Calculated properties

Crystal; Space group; System; Functional; Remark; Result
tetragonal YOCl; P4/nmm; +3% biaxial strain in (001), no Poisson relaxation; mBJ; -; electron effective mass 1.04 m_e
tetragonal Tc4Gd2Mg17; I-42m; -; PBE+U; -; "a-axis length 10.04 angstrom; unit cell dimension c 10.20 angstrom"
ZrWSe2Te2; P2/m; -; GGA-PBEsol; without LO-TO splitting; highest optical phonon frequency at Γ 256 cm-1
rhombohedral AlPtMo3Nb3; R3; -1% uniaxial deformation along [0001]; GGA-PBE; -; mean strain normal to the load axis 0.369 %